First-principles data

PtF6/Si2Cl6/H2 thermal ALD process for PtSi on Si-terminated PtSi(011) (b < a < c), doses: 10 Pa for 2 s then 100 Pa for 10 s then 100 Pa for 10 s, with 5 s purges
functional: a mean-field microkinetic model on RPBE//rev-vdW-DF2 (worse than guessing on published processes)
remark: this model missed its lab check; saturation is unsure, as dense layers rebuild the surface; no growth of PtSi; that may be false, as this functional puts deposition too far uphill; not yet steady
net Pt growth per cycle (300 °C): -0.0082 atoms/nm²
net Si growth per cycle (300 °C): -0.0083 atoms/nm²